According to r2SCAN + T-matrix and Boltzmann transport, the point defect K_Al in α-Al2O3 (R-3c) (off-centre K configuration, q = -2, n_def = 1 × 10^20 cm^-3, phonon–electron scattering omitted) (remark: this method missed its lab check on dopants that give free carriers) has a mean phonon-defect scattering rate from the mass change alone (2 THz) of 0.015 ns⁻¹, a mean phonon-defect scattering rate from the mass change alone (3 THz) of 0.086 ns⁻¹, a mean phonon-defect scattering rate from the mass change alone (4 THz) of 0.33 ns⁻¹, a mean phonon-defect scattering rate from the mass change alone (6 THz) of 3.5 ns⁻¹, a mean phonon-defect scattering rate from the mass change alone (8 THz) of 19 ns⁻¹ and a mean phonon-defect scattering rate from the mass change alone (12 THz) of 15 ns⁻¹.

At the r²SCAN level, ZnO (space group P63mc) doped with 1.2×10²¹ cm⁻³ In (2.78% of the Zn sublattice) (neutral dopants arranged periodically, fixed undoped r2SCAN cell, without spin-orbit interaction) (remark: not checked against measurements) shows a number of free electrons per dopant of 1.

At the DD-RSH-CAM level, the point defect C_i in rhombohedral BaTiO3 (remark: a lower state may be missing; this method missed its lab check) shows a highest stable charge of 4 e and a lowest stable charge of -2 e.

According to GGA-PBEsol, aluminum substituted for molybdenum at the (112)[1-10] symmetrical tilt grain boundary in C11b-structured MoSi2 (one segregated atom for every 0.82 nm² of boundary) (remark: not checked against measurements) has a Rice-Wang change in the work of separation per solute atom (negative if embrittling) (solute at its most stable site on either fracture surface) of -1.91 eV.

At the RPBE on rescaled r2SCAN geometries level, a self-supporting film (orientation (111), thickness 0.67 nm) of Ir (Fm-3m) (3 layers of atoms, upper face decorated with ordered nitrogen adatoms (7.8 nm⁻²), J ∥ [10-1], T = 300 K) (remark: not checked against measurements) shows a ballistic conductance per width (Fermi level shifted by -0.2 eV) of 12.1 G₀/nm, a ballistic conductance per width (Fermi level shifted by -0.1 eV) of 11.9 G₀/nm, a ballistic conductance per width (Fermi level shifted by +0.1 eV) of 11.1 G₀/nm and a ballistic conductance per width (Fermi level shifted by +0.2 eV) of 10.7 G₀/nm.

According to rev-vdW-DF2, subsurface fluorine occupying an interstitial position in Si-terminated CoSi2(111) (2.0 F/nm², most stable site at depth ≤ 2.58 Å) has a largest displacement of a host atom of 0.99 Å and a strain energy of the host lattice of 2.22 eV.

According to PBEsol ΔSCF on r2SCAN+rVV10 geometries, a Si atom (bonded to 2 H and 2 I, and to O of the surface) of intact adsorbed SiH2I2 on a-InGaZnO4 with OH coverage of 6.9 nm⁻² (coverage 0.86 × 10¹⁴ cm⁻²) (remark: its lab check passed, but had no case like this; one small patch, and a learned potential made the glass; the surface is metastable, as it has a lower form; at best metastable, as a reacted form is lower) has a core-level Si 2p3/2 binding energy (from the vacuum level of the adsorbate-free surface, calibrated to one measured line) of 106.84 eV.

At the LAK on r2SCAN geometries level, an H atom (of a hydroxyl; nearest O at 1.020 and 1.54 Å; its O has Zn at 1.94 Å (which has 4 O), Zn at 2.03 Å (5 O), Zn at 2.07 Å (4 O)) at interstitial H (charge +1; as a hydroxyl; nearest metals Zn at 2.2 Å, Zn at 2.4 Å, Zn at 2.4 Å, Ga at 2.6 Å and Zn at 2.8 Å) in amorphous mixed oxide of indium, gallium and zinc in the atomic proportions 1:3:6 (remark: such values missed their lab check, which had only other elements; a learned potential made the glass; includes a lasting rearrangement of the glass) shows a quadrupole coupling C_Q of ²H of 0.145 MHz and a field-gradient asymmetry η of 0.06.

According to PBE0-D3(BJ)/SMD//B3LYP-D4 with 12 explicit outer waters, the loss of H⁺ from [CoF(H2O)5]⁺ to give [CoF(OH)(H2O)4] in water (remark: the same calculation in ωB97M-V/SMD missed its lab check; the method's mean absolute error on like measurements is 2.2 log units) has a pKa at 25 °C of 8.1.

According to PW6B95-D3(BJ)//ωB97X-D3(BJ), Zn(CH3)2 + HCl → Zn(CH3)Cl + CH4 (gas-phase protonolysis) has a reaction enthalpy at 298 K of -162.3 kJ/mol.

According to ωB97M-V/SMD//B3LYP-D4 with 12 explicit outer waters and a learned potential's vibrations, the aqueous conversion of [Sc(NO3)(H2O)5]²⁺ (pentagonal bipyramidal, singlet, ligand bound by 2 O) to [Sc(NO3)(H2O)6]²⁺ (dodecahedral, singlet, ligand bound by 2 O) (balanced by liquid water; ligand, in any protonation state: nitrate) (remark: not checked against measurements; unsure by about 10 kJ/mol; a species may have a lower form) has a standard Gibbs energy change at 25 °C of 7.0 kJ/mol.

According to rev-vdW-DF2 on r2SCAN+rVV10 geometries, the reaction Si-N + HF → Si-F + H-N of one molecule with one Si-N bond in Si44N62H26 model of a-SiN:H with 20% hydrogen content (attack on Si bonded to 4 N, cleaving one typical 1.8 Å bond to N that links 3 Si, at 113° and 140° to that bond) (remark: the same calculation in r2SCAN+rVV10 missed its lab check on reaction energies; the glass is a bond-switching model; the attacked bond doesn't fully break) has a reaction energy (from the free gas and the empty glass, negative if favourable) of 0.61 eV.

At the HSE06 level, a Hf atom (bonded to 6 O at 1.98 to 2.51 Å; 2.5 Å from the defect's centre; 2.5 Å into the amorphous HfO2 from the interface) at interstitial H (charge +1; 0.2 Å into the amorphous HfO2 from the interface) in a stack of a-HfO2/a-In3GaZn2O8 stack (remark: one small model of the interface) shows an intrinsic-atomic-orbital (IAO) charge of Hf (ground state) of 1.61 e.

At the RPBE level, the point defect Ti_Ni in Ni2Si (Pnma) (4c Ni position, closest atom Si at 2.32 Å) (remark: not checked against measurements) shows a formation energy relative to that of Ti's most stable site (extreme Ni-rich limit, where a native defect costs no energy) of 1.17 eV, a formation energy relative to that of Ti's most stable site (extreme Si-rich limit, where a native defect costs no energy) of 0.00 eV and a formation energy relative to that of Ti's most stable site (chemical potentials midway between their two extremes) of 0.00 eV.

According to HISS, the N dopant at the O site of amorphous Ga-Zn-O with cation ratio Ga:Zn = 2:1 (for EF at the conduction band minimum and ½N2 and ½O2 reservoirs, at the oxygen site formerly bound to gallium at 1.85 and 2.03 Å and zinc at 2.12 and 2.15 Å) (remark: a learned potential made the glass; not checked against measurements, and a related check on crystals missed; a single hole may be bound too weakly; one site in one model) has a formation energy (charge 0) of 4.75 eV.

At the RPBE on rescaled r2SCAN geometries level, a self-supporting film (orientation (111), thickness 3 nm) of Mo (Im-3m) ([10-1] transport, 33 ML slab, 300 K) (remark: not checked against measurements) shows a ballistic conductance per width of 19.3 G₀/nm, a ballistic conductance per cross-sectional area of 0.494 ×10¹⁵ S/m², a ratio to the bulk's ballistic conductance per area of 0.423 and a ratio to the bulk's conductivity (at the same constant relaxation time) of 0.193.